Relaxed structures from a DFT study of an In vacancy near the interface of Al2O3 on In-terminated InP(001)

They can include metastable forms and reference structures, such as a clean host or a free molecule. Learned potentials proposed many of the starting structures, and made any amorphous part.

A periodic cell (Al58H2In55O98P48, charge -1), relaxed in r2SCAN:
261
Lattice="11.8136 0 0 0 11.8136 0 0.3338 0.4991 31.6408" pbc="T T T"
In 6.451 5.722 0.008
In 0.509 0.138 0.081
In 8.983 3.054 0.149
O 7.89 10.848 0.11
In 2.759 3.312 0.235
In 11.495 6.304 0.169
In 6.064 0.04 0.432
In 8.923 9.234 0.921
In 2.939 9.09 1.01
P 4.517 4.761 1.555
P 7.409 1.782 1.707
P 10.282 4.651 1.7
P 1.542 1.72 1.832
P 1.352 7.413 1.848
P 7.31 7.493 1.775
P 10.644 10.786 1.869
P 4.55 10.644 2.052
In 8.963 0.312 3.223
In 11.817 3.203 3.203
In 5.892 3.282 3.161
In 3.059 6.076 3.234
In 8.842 6.096 3.268
In 0.045 9.115 3.331
In 2.969 0.336 3.41
In 5.974 8.994 3.393
P 1.541 4.626 4.703
P 10.357 7.586 4.728
P 7.501 10.576 4.703
P 4.538 1.787 4.761
P 10.364 1.783 4.766
P 7.378 4.647 4.755
P 4.414 7.584 4.8
P 1.545 10.562 4.813
In 5.996 0.231 6.213
In 11.834 0.255 6.234
In 0.069 6.129 6.194
In 8.925 9.092 6.236
In 3.002 3.195 6.253
In 8.876 3.207 6.263
In 5.938 6.127 6.267
In 3.002 9.104 6.306
P 1.526 1.709 7.709
P 7.437 1.705 7.724
P 4.467 4.655 7.741
P 10.394 4.681 7.697
P 1.506 7.603 7.719
P 7.427 7.632 7.705
P 4.505 10.588 7.708
P 10.374 10.576 7.716
In 3.044 0.264 9.231
In 5.93 3.14 9.246
In 11.849 3.177 9.197
In 3.004 6.146 9.214
In 8.908 6.151 9.191
In 5.981 9.136 9.238
In 11.855 9.106 9.204
In 8.865 0.206 9.252
P 7.452 4.661 10.648
P 4.553 1.63 10.729
P 10.38 1.71 10.668
P 1.513 4.669 10.663
P 4.484 7.615 10.662
P 10.378 7.626 10.675
P 1.526 10.571 10.652
P 7.349 10.637 10.737
In 3.043 3.156 12.107
In 5.99 6.147 12.14
In 8.855 9.133 12.144
In 11.86 0.226 12.155
In 8.855 3.137 12.197
In 11.86 6.144 12.195
In 3.053 9.149 12.173
P 4.685 10.755 13.194
P 7.284 1.575 13.358
P 1.525 1.756 13.595
P 4.505 4.639 13.587
P 10.389 4.633 13.631
P 1.532 7.652 13.621
P 10.334 10.575 13.629
P 7.477 7.602 13.654
In 3.153 11.975 14.795
In 5.901 9.28 14.854
In 8.824 0.392 14.987
In 6.045 3.087 14.976
In 3.022 6.119 15.042
In 11.777 9.051 15.116
In 11.844 3.173 15.169
In 8.944 6.075 15.174
P 1.451 10.763 16.321
P 4.649 1.467 16.409
P 4.625 7.622 16.393
P 7.259 10.78 16.43
P 10.386 1.634 16.636
P 7.413 4.562 16.619
P 1.57 4.692 16.573
P 10.488 7.465 16.727
In 2.966 9.119 17.421
In 8.79 9.133 17.502
In 3.046 2.909 17.62
In 6.309 6.438 17.924
In 0.327 0.42 18.138
In 8.836 2.991 18.144
O 1.49 7.943 18.349
In 6.032 0.353 18.407
In 0.468 6.157 18.434
O 7.295 8.101 18.589
O 1.5 2.017 18.766
O 7.758 1.403 19.133
O 4.415 3.298 19.142
H 9.593 4.038 19.299
O 2.654 10.144 19.295
O 8.598 10.234 19.345
O 4.303 0.665 19.749
O 3.337 5.971 19.657
Al 1.296 8.995 19.727
O 5.601 10.218 19.809
O 0.668 4.585 19.896
O 6.037 5.819 19.946
Al 7.113 9.286 19.901
Al 4.566 4.809 19.972
O 11.4 9.334 19.984
O 11.515 11.778 20.077
Al 1.091 2.906 20.217
Al 10.074 10.646 20.3
Al 3.956 10.828 20.305
O 11.694 6.936 20.622
Al 4.345 2.217 20.722
Al 7.926 1.41 20.936
O 11.383 2.455 21.004
O 6.214 2.167 21.119
Al 3.042 6.791 21.129
O 2.231 8.315 21.088
O 2.559 2.915 21.216
O 9.495 0.445 21.322
Al 0.4 5.482 21.38
O 7.125 8.223 21.374
Al 6.158 6.705 21.514
Al 10.932 8.33 21.486
O 4.714 4.01 21.57
O 9.536 9.544 21.599
O 8.493 3.05 21.694
Al 11.345 0.775 21.764
O 3.149 10.635 21.98
Al 10.221 3.243 22.125
Al 6.653 3.667 22.11
O 2.067 5.633 22.126
O 4.496 6.895 22.128
O 7.266 11.948 22.131
O 4.233 1.168 22.336
O 10.878 4.877 22.39
O 1.201 0.889 22.54
O 6.874 5.434 22.541
Al 3.026 4.057 22.574
O 9.822 7.381 22.628
Al 2.124 9.242 22.613
Al 8.43 8.564 22.667
O 0.304 9.047 22.672
Al 5.911 1.065 22.793
Al 8.913 11.513 22.995
Al 2.818 12.122 22.984
O 10.808 11.464 23.202
O 10.927 2.31 23.459
O 6.446 2.673 23.565
Al 10.195 6.008 23.634
O 1.57 3.707 23.757
O 2.844 8.089 23.781
Al 0.977 2.025 23.944
O 4.104 4.729 23.864
O 8.501 9.979 23.852
Al 3.776 6.547 23.956
O 7.567 7.702 24.018
Al 11.73 10.216 23.97
O 8.767 1.106 24.151
Al 7.168 6.013 24.238
O 1.745 10.32 24.234
O 8.877 5.188 24.443
O 2.743 1.208 24.538
O 6.09 0.428 24.576
O 11.666 6.345 24.591
Al 7.265 1.735 24.79
O 5.27 6.838 24.849
Al 1.132 5.085 24.859
Al 10.231 1.636 25.095
Al 2.358 8.96 25.246
Al 8.133 8.954 25.281
O 12.018 1.413 25.41
Al 4.985 4.532 25.379
O 6.724 4.758 25.415
O 2.565 5.939 25.38
O 10.953 9.559 25.407
O 6.32 9.564 25.577
O 9.402 7.588 25.758
Al 8.453 4.128 25.896
Al 11.319 7.754 25.867
O 10.15 3.314 25.986
Al 5.37 8.159 26.04
Al 6.041 11.241 26.047
Al 3.649 1.376 26.052
O 4.567 2.946 26.126
O 7.762 2.494 26.242
O 0.998 4.266 26.447
O 1.202 8.305 26.381
O 3.691 8.736 26.362
O 9.687 0.464 26.489
O 4.527 11.798 26.74
O 8.548 9.724 26.891
Al 10.229 10.516 26.878
Al 0.719 0.963 26.992
O 4.463 5.311 27.002
Al 2.581 5.074 27.135
Al 11.372 3.581 27.242
O 11.058 6.525 27.198
Al 9.293 6.641 27.238
O 6.524 7.453 27.241
O 12.032 11.162 27.238
O 2.358 1.427 27.306
O 8.604 5.047 27.439
O 6.899 12.078 27.404
Al 8.384 1.287 27.589
Al 2.564 8.072 27.746
Al 4.781 3.629 27.888
O 11.511 1.984 28.045
O 1.894 6.411 28.106
Al 7.625 8.862 28.248
Al 5.521 6.318 28.26
O 3.04 3.781 28.366
O 10.78 9.422 28.417
O 4.121 7.531 28.545
Al 5.357 12.145 28.53
O 4.86 2.057 28.62
O 6.124 4.619 28.643
Al 12.054 6.126 28.559
O 6.051 9.685 28.618
O 8.811 7.475 28.658
O 8.525 2.676 28.758
O 11.645 4.421 28.822
Al 0.383 10.355 28.771
Al 3.04 1.908 28.937
Al 7.853 4.256 28.91
O 1.974 9.51 28.857
O 9.194 12.128 29.038
O 3.659 11.932 29.336
Al 10.65 1.213 29.422
Al 5.145 8.548 29.568
Al 9.981 8.402 29.677
O 11.445 7.107 29.808
O 8.445 9.545 29.757
O 6.1 7.09 29.925
O 11.782 11.7 29.901
Al 2.997 10.491 29.976
Al 8.028 11.214 29.997
O 6.425 12.021 30.019
O 1.722 2.146 30.146
Al 0.555 3.491 30.178
O 8.109 4.839 30.613
O 10.898 2.479 30.726
O 4.15 9.363 30.718
H 4.273 3.002 30.871
O 1.272 4.74 31.195
O 10.357 8.453 31.428
O 2.099 10.832 31.44

A periodic cell (Al58H2In55O98P48, net moment 1 μB), relaxed in r2SCAN:
261
Lattice="11.8136 0 0 0 11.8136 0 0.3338 0.4991 31.6408" pbc="T T T"
In 6.437 5.742 0.02
In 0.499 0.164 0.081
O 7.871 10.863 0.119
In 8.968 3.072 0.16
In 11.476 6.32 0.184
In 2.731 3.352 0.272
In 6.047 0.063 0.434
In 8.91 9.255 0.936
In 2.922 9.117 1.014
P 4.487 4.817 1.59
P 7.377 1.815 1.721
P 10.246 4.681 1.723
P 7.278 7.529 1.8
P 1.492 1.755 1.857
P 1.325 7.456 1.869
P 10.616 10.825 1.891
P 4.517 10.687 2.062
In 8.924 0.349 3.24
In 11.759 3.232 3.238
In 5.858 3.322 3.177
In 3.035 6.147 3.273
In 8.806 6.129 3.289
In 2.935 0.379 3.423
In 5.941 9.046 3.409
In 11.836 9.159 3.352
P 1.502 4.672 4.706
P 10.313 7.64 4.746
P 7.451 10.634 4.746
P 4.508 1.823 4.781
P 10.277 1.829 4.823
P 7.323 4.703 4.794
P 4.375 7.684 4.861
P 1.501 10.626 4.85
In 2.96 3.243 6.24
In 11.846 6.176 6.182
In 8.883 9.142 6.249
In 5.952 0.285 6.26
In 11.769 0.301 6.259
In 8.757 3.237 6.328
In 5.902 6.209 6.297
In 2.981 9.238 6.379
P 1.482 1.76 7.699
P 4.424 4.709 7.727
P 10.33 4.733 7.68
P 1.464 7.677 7.704
P 7.381 7.73 7.772
P 10.296 10.628 7.774
P 7.268 1.783 7.874
P 4.438 10.771 7.866
In 11.819 3.256 9.135
In 2.937 6.189 9.153
In 8.883 6.194 9.18
In 11.818 9.135 9.196
In 8.824 0.309 9.261
In 5.891 9.206 9.266
In 2.981 0.53 9.414
In 5.675 3.208 9.423
P 1.542 4.65 10.614
P 7.441 4.665 10.634
P 1.528 10.588 10.642
P 10.443 1.691 10.657
P 4.514 7.567 10.656
P 10.402 7.605 10.677
P 7.379 10.647 10.899
In 3.279 2.908 11.493
In 8.897 3.135 12.046
In 3.046 9.101 12.022
P 6.055 0.201 12.1
In 11.904 6.092 12.142
In 11.915 0.211 12.184
In 6.007 6.091 12.169
In 8.951 9.033 12.201
P 4.758 10.622 13.345
P 7.404 1.477 13.442
P 1.697 1.807 13.39
P 4.463 4.454 13.383
P 10.411 4.548 13.603
P 1.612 7.617 13.594
P 10.438 10.493 13.64
P 7.546 7.501 13.67
In 3.145 0.265 14.774
In 5.922 3.067 14.947
In 3.074 5.979 14.92
In 6.083 9.124 14.96
In 11.969 3.113 15.059
In 11.864 8.965 15.129
In 8.969 12.009 15.059
In 9.009 5.979 15.178
P 4.64 7.509 16.349
P 1.544 10.721 16.278
P 4.674 1.416 16.433
P 1.616 4.65 16.532
P 7.33 10.714 16.482
P 10.478 1.6 16.579
P 7.428 4.461 16.561
P 10.546 7.382 16.727
In 3.026 9.058 17.415
In 8.866 9.047 17.536
In 3.068 2.884 17.621
In 6.343 6.362 17.906
In 0.389 0.37 18.131
In 8.876 2.913 18.105
O 1.51 7.924 18.315
In 0.534 6.111 18.423
In 6.061 0.302 18.453
O 7.308 8.047 18.561
O 1.52 1.992 18.756
O 7.795 1.356 19.119
O 4.432 3.277 19.132
H 9.627 4.007 19.216
O 2.676 10.113 19.264
O 8.616 10.187 19.336
O 3.339 5.95 19.641
O 4.316 0.641 19.739
Al 1.309 8.962 19.709
O 5.621 10.198 19.771
O 0.683 4.557 19.882
O 6.045 5.788 19.924
Al 7.129 9.241 19.879
Al 4.568 4.786 19.97
O 11.415 9.313 19.957
O 11.528 11.762 20.053
Al 1.106 2.877 20.215
Al 10.088 10.626 20.297
Al 3.962 10.804 20.296
O 11.728 6.919 20.603
Al 4.362 2.195 20.726
Al 7.946 1.391 20.934
O 11.393 2.435 20.991
O 6.233 2.148 21.092
Al 3.053 6.77 21.12
O 2.25 8.299 21.069
O 2.575 2.895 21.209
O 9.511 0.417 21.305
Al 0.414 5.461 21.37
O 7.139 8.195 21.352
Al 6.172 6.679 21.502
Al 10.949 8.306 21.474
O 4.726 3.985 21.563
O 9.556 9.514 21.583
O 8.513 3.031 21.671
Al 11.358 0.759 21.762
O 3.157 10.618 21.959
Al 10.236 3.226 22.121
Al 6.668 3.644 22.098
O 2.079 5.611 22.11
O 4.51 6.875 22.108
O 7.281 11.93 22.12
O 4.251 1.138 22.328
O 10.891 4.861 22.376
O 1.215 0.876 22.531
O 6.889 5.411 22.524
Al 3.035 4.039 22.578
O 9.836 7.355 22.61
Al 2.135 9.226 22.599
Al 8.446 8.542 22.657
O 0.317 9.03 22.656
Al 5.926 1.036 22.8
Al 8.927 11.498 22.994
Al 2.827 12.1 22.986
O 10.821 11.442 23.182
O 10.939 2.289 23.449
O 6.466 2.648 23.547
Al 10.207 5.99 23.628
O 1.575 3.695 23.752
O 2.854 8.076 23.766
O 8.512 9.96 23.835
Al 0.99 2.009 23.945
O 4.114 4.72 23.856
Al 3.779 6.534 23.955
O 7.57 7.686 24
Al 11.742 10.2 23.96
O 8.782 1.093 24.144
Al 7.182 5.995 24.224
O 1.761 10.312 24.211
O 8.884 5.172 24.429
O 2.752 1.205 24.531
O 6.107 0.412 24.575
O 11.671 6.332 24.588
Al 7.279 1.722 24.788
O 5.271 6.824 24.847
Al 1.137 5.074 24.86
Al 10.237 1.635 25.101
Al 2.368 8.95 25.234
Al 8.133 8.946 25.273
O 12.022 1.402 25.407
Al 4.986 4.55 25.387
O 6.729 4.75 25.406
O 2.572 5.93 25.371
O 10.959 9.556 25.399
O 6.321 9.558 25.568
O 9.401 7.583 25.749
Al 8.459 4.126 25.898
Al 11.322 7.75 25.863
O 10.159 3.317 25.981
Al 5.372 8.152 26.036
Al 3.648 1.387 26.056
O 4.564 2.958 26.13
Al 6.042 11.234 26.055
O 7.772 2.49 26.235
O 1 4.266 26.449
O 1.206 8.304 26.367
O 3.695 8.732 26.355
O 9.687 0.465 26.493
O 4.527 11.807 26.737
O 8.548 9.723 26.881
Al 10.229 10.516 26.876
Al 0.714 0.968 26.998
O 4.46 5.323 27.01
Al 2.578 5.081 27.142
Al 11.372 3.591 27.247
O 11.057 6.537 27.202
Al 9.29 6.65 27.24
O 6.52 7.456 27.244
O 12.03 11.165 27.24
O 2.353 1.439 27.306
O 8.606 5.053 27.436
O 6.896 12.083 27.408
Al 8.381 1.291 27.594
Al 2.562 8.083 27.747
Al 4.778 3.64 27.895
O 11.505 1.993 28.048
O 1.888 6.422 28.105
Al 7.619 8.872 28.246
Al 5.515 6.331 28.271
O 3.037 3.792 28.373
O 10.771 9.433 28.423
Al 5.349 12.156 28.533
O 4.853 2.069 28.63
O 6.122 4.632 28.647
Al 12.049 6.143 28.57
O 4.114 7.545 28.553
O 6.042 9.695 28.613
O 8.805 7.486 28.658
O 8.523 2.689 28.756
O 11.644 4.436 28.825
Al 0.374 10.367 28.779
Al 3.031 1.923 28.941
Al 7.851 4.27 28.914
O 1.966 9.521 28.858
O 9.183 12.141 29.048
O 3.648 11.945 29.334
Al 10.637 1.23 29.427
Al 5.137 8.565 29.573
Al 9.969 8.415 29.684
O 11.436 7.123 29.82
O 8.433 9.558 29.757
O 6.092 7.106 29.934
O 11.771 11.717 29.906
Al 2.986 10.506 29.977
Al 8.015 11.225 30.004
O 6.411 12.031 30.024
O 1.716 2.168 30.158
Al 0.545 3.511 30.189
O 8.097 4.855 30.621
O 10.886 2.499 30.734
O 4.141 9.383 30.725
H 4.258 3.047 30.918
O 1.245 4.766 31.211
O 10.333 8.466 31.44
O 2.085 10.855 31.439

A periodic cell (Al58H2In55O98P48, net moment 1 μB), relaxed in r2SCAN:
261
Lattice="11.8136 0 0 0 11.8136 0 0.3338 0.4991 31.6408" pbc="T T T"
In 6.467 5.712 0.011
In 0.54 0.126 0.083
O 7.943 10.834 0.12
In 9.005 3.046 0.152
In 2.781 3.311 0.245
In 11.515 6.3 0.177
In 6.112 0.015 0.454
In 2.971 9.074 1.01
In 8.973 9.225 0.953
P 4.559 4.736 1.588
P 7.461 1.757 1.731
P 10.32 4.628 1.712
P 1.59 1.695 1.846
P 7.358 7.467 1.793
P 1.397 7.393 1.865
P 10.708 10.764 1.907
P 4.595 10.61 2.064
In 9.019 0.29 3.248
In 0.048 3.18 3.211
In 5.944 3.252 3.184
In 3.109 6.067 3.256
In 8.881 6.059 3.288
In 3.028 0.312 3.42
In 6.026 8.966 3.408
In 0.129 9.101 3.373
P 1.6 4.593 4.716
P 10.413 7.559 4.727
P 7.544 10.559 4.723
P 4.598 1.746 4.797
P 10.438 1.745 4.801
P 7.433 4.594 4.8
P 4.485 7.555 4.843
P 1.663 10.532 4.878
In 0.129 6.109 6.179
In 8.983 9.063 6.22
In 0.114 0.23 6.26
In 6.054 0.199 6.255
In 8.922 3.128 6.301
In 3.057 3.164 6.26
In 5.992 6.082 6.301
In 3.16 9.102 6.395
P 10.461 4.633 7.676
P 1.584 7.585 7.703
P 7.487 7.61 7.699
P 10.431 10.554 7.697
P 7.507 1.602 7.825
P 1.635 1.673 7.775
P 4.516 4.595 7.794
P 4.727 10.527 7.894
In 8.995 6.132 9.12
In 11.894 9.06 9.14
In 6.033 3.122 9.25
In 11.897 3.16 9.184
In 3.038 6.133 9.205
In 3.127 0.179 9.252
In 8.901 11.823 9.362
In 6.316 9.094 9.472
P 10.372 1.71 10.638
P 7.436 4.739 10.634
P 4.516 7.632 10.649
P 10.369 7.66 10.621
P 1.483 10.613 10.637
P 1.499 4.705 10.658
P 4.563 1.673 10.885
In 8.558 9.288 11.56
In 8.856 3.191 12.044
In 3.011 9.147 12.013
P 5.931 0.359 12.097
In 11.809 6.191 12.137
In 11.788 0.243 12.157
In 2.938 3.255 12.164
In 5.96 6.19 12.172
P 4.55 10.843 13.334
P 7.167 1.728 13.442
P 10.114 10.533 13.381
P 7.504 7.74 13.49
P 1.405 1.826 13.593
P 4.414 4.734 13.607
P 10.297 4.672 13.606
P 1.491 7.745 13.583
In 6.003 9.287 14.837
In 2.97 0.332 14.886
In 8.796 0.283 14.922
In 2.926 6.215 15.045
In 11.6 9.1 14.968
In 5.821 3.223 15.081
In 8.862 6.184 15.093
In 11.75 3.254 15.165
P 4.572 7.724 16.337
P 1.293 10.779 16.264
P 7.232 10.815 16.444
P 4.569 1.491 16.463
P 10.275 1.665 16.553
P 7.355 4.636 16.585
P 1.506 4.746 16.573
P 10.442 7.501 16.673
In 2.87 9.183 17.367
In 8.766 9.153 17.502
In 2.977 2.973 17.647
In 6.227 6.499 17.915
In 0.229 0.47 18.107
In 8.756 3.012 18.113
O 1.452 7.976 18.328
In 5.999 0.362 18.456
In 0.436 6.189 18.456
O 7.246 8.14 18.569
O 1.422 2.048 18.739
O 7.731 1.415 19.127
O 4.39 3.32 19.132
H 9.57 4.056 19.228
O 2.625 10.176 19.257
O 8.572 10.256 19.333
O 3.317 5.989 19.638
O 4.26 0.688 19.741
Al 1.278 9.022 19.719
O 5.585 10.262 19.793
O 0.641 4.595 19.892
O 6.012 5.843 19.926
Al 7.091 9.308 19.905
Al 4.545 4.826 19.972
O 11.385 9.356 19.983
O 11.47 11.809 20.044
Al 1.053 2.916 20.22
Al 10.048 10.662 20.299
Al 3.919 10.847 20.294
O 11.668 6.942 20.596
Al 4.32 2.233 20.729
Al 7.906 1.421 20.942
O 11.347 2.468 21
O 6.192 2.178 21.108
Al 3.023 6.8 21.121
O 2.218 8.329 21.066
O 2.534 2.924 21.2
O 9.471 0.449 21.32
Al 0.375 5.492 21.38
O 7.1 8.236 21.366
Al 6.14 6.714 21.511
Al 10.913 8.34 21.478
O 4.689 4.017 21.562
O 9.508 9.541 21.578
O 8.474 3.059 21.687
Al 11.318 0.793 21.772
O 3.123 10.64 21.958
Al 10.198 3.256 22.137
Al 6.637 3.671 22.112
O 2.044 5.64 22.109
O 4.477 6.894 22.115
O 7.243 11.953 22.124
O 4.213 1.168 22.33
O 10.858 4.889 22.391
O 1.185 0.898 22.529
O 6.855 5.439 22.532
Al 3.001 4.066 22.57
O 9.814 7.387 22.618
Al 2.109 9.242 22.606
Al 8.416 8.566 22.663
O 0.29 9.046 22.66
Al 5.888 1.061 22.802
Al 8.893 11.517 22.998
Al 2.796 12.119 22.983
O 10.793 11.456 23.184
O 10.913 2.301 23.451
O 6.427 2.67 23.562
Al 10.178 6.022 23.645
O 1.553 3.712 23.749
O 2.833 8.089 23.768
O 8.494 9.979 23.846
Al 0.968 2.027 23.945
O 4.091 4.726 23.859
Al 3.768 6.547 23.967
O 7.566 7.7 24.011
Al 11.718 10.215 23.962
O 8.754 1.11 24.147
Al 7.142 6.017 24.239
O 1.738 10.322 24.216
O 8.86 5.186 24.436
O 2.73 1.204 24.536
O 6.08 0.425 24.577
O 11.66 6.348 24.588
Al 7.251 1.736 24.793
O 5.274 6.846 24.833
Al 1.122 5.089 24.862
Al 10.22 1.636 25.1
Al 2.355 8.962 25.238
Al 8.135 8.95 25.281
O 12.008 1.407 25.405
Al 4.977 4.5 25.371
O 6.711 4.746 25.404
O 2.559 5.942 25.374
O 10.949 9.559 25.402
O 6.325 9.561 25.576
O 9.404 7.579 25.75
Al 8.447 4.127 25.894
Al 11.32 7.754 25.87
O 10.15 3.315 25.983
Al 5.374 8.157 26.041
Al 3.645 1.356 26.053
O 4.568 2.92 26.122
Al 6.04 11.234 26.052
O 7.76 2.492 26.242
O 3.691 8.731 26.349
O 0.998 4.261 26.444
O 1.202 8.307 26.375
O 9.682 0.459 26.484
O 4.525 11.782 26.741
O 8.555 9.717 26.89
Al 10.231 10.513 26.881
Al 0.716 0.957 26.988
O 4.463 5.292 26.989
Al 2.583 5.064 27.136
Al 11.372 3.577 27.245
O 11.061 6.521 27.198
Al 9.294 6.635 27.236
O 6.532 7.44 27.232
O 12.028 11.157 27.238
O 2.357 1.409 27.307
O 8.602 5.043 27.436
O 6.901 12.073 27.407
Al 8.387 1.281 27.593
Al 2.57 8.067 27.739
Al 4.785 3.614 27.887
O 11.513 1.978 28.043
O 1.898 6.406 28.1
Al 5.528 6.304 28.25
Al 7.635 8.857 28.25
O 3.042 3.766 28.36
O 10.788 9.411 28.417
O 4.132 7.521 28.528
Al 5.371 12.131 28.547
O 4.866 2.044 28.625
O 6.128 4.607 28.635
Al 12.059 6.12 28.56
O 6.057 9.673 28.613
O 8.818 7.467 28.659
O 8.53 2.668 28.757
O 11.66 4.414 28.825
Al 0.391 10.346 28.77
Al 3.047 1.891 28.937
Al 7.857 4.247 28.911
O 1.982 9.502 28.852
O 9.211 12.119 29.036
O 3.672 11.917 29.342
Al 10.666 1.204 29.427
Al 5.154 8.531 29.561
Al 9.991 8.392 29.681
O 11.451 7.092 29.816
O 8.455 9.534 29.758
O 6.103 7.071 29.925
O 11.799 11.691 29.906
Al 3.008 10.475 29.976
Al 8.058 11.203 30.009
O 6.45 12.005 30.036
O 1.737 2.134 30.154
Al 0.574 3.484 30.182
O 8.119 4.824 30.618
O 10.916 2.471 30.729
O 4.16 9.343 30.713
H 4.295 3.04 30.857
O 1.291 4.728 31.206
O 10.383 8.453 31.431
O 2.12 10.813 31.448
